With LDA+SOC, we obtain for Mg6SnSiNF (F-43m) (-0.8% [111] uniaxial strain) a strain energy of 0.352 meV per atom and a tension-positive uniaxial stress of -0.902 GPa.

With PET-OMAD-S (machine-learned potential), we obtain for HfCoSi (Pnma) (strained +3.6% in shear between [001] and [100]) a strain energy of 5.887 meV per atom and a tangential stress of 3.725 GPa.

With DFT (PBEsol), we obtain for chalcopyrite copper indium disulfide (I-42d) (+1% [100] uniaxial strain) a strain energy of 0.261 meV per atom and a tension-positive uniaxial stress of 0.446 GPa.

Calculations on Ba2WO5 (Pnma) (+2.25% shear strain between [001] and [100]) with PET-MAD-S 1.6+D3(BJ) (machine-learned potential) yield a strain energy of 1.233 meV per atom and a tangential stress of 1.158 GPa.